Calculated properties

CeNiGe₃ (No. 42) was studied in DFT (PBEsol), where its volume equals 17.7 Å^3/atom.
Cd₅S₃Se₂ (No. 119) (+1% strain applied along the [001] axis) was studied in hybrid DFT (HSE06), where its calculated minimum direct band gap equals 1.718 eV, its E_strain equals 0.241 meV/atom and its tension-positive uniaxial stress equals 0.292 GPa.
CsMgBeCl₅ (No. 1) was studied in hybrid DFT (HSE06), where its calculated minimum direct band gap equals 6.649 eV.
MoTaW₄ (No. 65) was studied in optB88-vdW, where its D(E) averaged from about 0.2 eV below to about 0.2 eV above EF equals 0.413 states/eV per atom.
TaNbN₂ (No. 25) was studied in PET-MAD-S 1.6 (machine-learned potential), where its formation energy per atom equals -1.37 eV per atom.
Within DFT (LDA), Y₂AsO₂ (No. 139) is found to have a volume of 17.1 Å^3/atom.
CdTlGaSe₂Te₂ (No. 5) (in the CdInGaSe₂Te₂ lattice) was studied in r2SCAN50+SOC, where its calculated energy gap equals 3.04 eV.
Within PET-OMat-S (machine-learned potential), Yb4AgPt3Sb4 (P-43m) is found to have a vt (polycrystal) of 1.832 km s⁻¹ and a θD from the mean sound velocity of 212.3 K.
Co₂AgAl₃ (No. 123) was studied in DFT (r2SCAN), where its a equals 2.808 angstrom, its lattice parameter c equals 9.826 angstrom, its D_calc equals 6.572 g cm⁻³ and its average nearest-neighbor distance equals 2.499 angstrom.
MgHgZnSe3 (P3m1) was studied in PET-MAD-S 1.6 (machine-learned potential) (remark: without LO-TO splitting), where its maximum zone-center phonon frequency (no LO-TO splitting) equals 303 cm-1.
Mo₂N (No. 166) was studied in hybrid DFT (HSE06), where its minimum optical phonon frequency ω_min at the Γ point (imaginary modes negative) equals 131.4 cm-1.
Ag2Al2SSe3 (C2) was studied in DFT (LDA), where its directionally averaged hole effective mass (harmonic mean) equals 0.387 m0.
Within DFT (PBEsol), Cs₂TeO₃ (No. 150) (remark: without LO-TO splitting) is found to have a maximum zone-center phonon frequency (no LO-TO splitting) of 740 cm-1.
Within BEEF-vdW, TiRu₂IrAl₂ (No. 65) is found to have a formation energy per atom of -0.86 eV per atom.
TiNbCoSi2 (I-4m2) (at 7.5 GPa) was studied in hybrid DFT (HSE06), where its volume equals 14.6 Å^3/atom.
Within DFT (PBEsol), Zr₃AlCN (No. 164) is found to have a D(E) averaged from about 0.4 eV below to about 0.4 eV above EF of 0.388 states/eV per atom, a VRH shear modulus G of 106.4 GPa, an E_VRH of 261.6 GPa, a C11 of 306.6 GPa, a C12 of 80.71 GPa and a C13 of 102.8 GPa.